| Compound | Case | Functional | Remark | Result |
|---|---|---|---|---|
| NO adsorbed on Mo(110) precovered with 1.7 PhEt per nm² | 1.75 nm² cell, PhEt: ethylbenzene | RPBE//rev-vdW-DF2 | the same calculation in rev-vdW-DF2 missed its lab check on clean surfaces; the search may have missed a lower arrangement of the layer | adsorption energy (negative if bound) -2.96 eV |
| Co(acac)2 adsorbed on Si-terminated CoSi2(111) precovered with 2.7 N(CH3)2 per nm² | 1.49 nm² cell, acac: acetylacetonate | r2SCAN+rVV10//rev-vdW-DF2 | the same calculation in rev-vdW-DF2 missed its lab check on clean surfaces; may be bound too weakly, as this method favours another spin | adsorption energy (negative if bound) -1.35 eV; change in adsorption energy from the clean surface (positive if weaker) 0.81 eV |
| Ti(C6H6)2* on Si-terminated C54-TiSi2(111) precovered by I* at 5.5 nm⁻² | slab cell with a surface area of 1.82 nm² | r2SCAN+rVV10//rev-vdW-DF2 | the same calculation in rev-vdW-DF2 missed its lab check on clean surfaces | adsorption energy (negative if bound) -1.50 eV |
| Ru(dmbd)(CO)3 adsorbed on Al-terminated RuAl(100) precovered with 14.9 Al per nm² | 1.61 nm² cell, dmbd: 2,3-dimethylbutadiene | rev-vdW-DF2 | this method missed its lab check on clean surfaces; the surface itself rearranges; an adsorbed state may be short-lived; the layer is metastable | adsorption energy (negative if bound) -2.11 eV; change in adsorption energy from the clean surface (positive if weaker) -0.83 eV |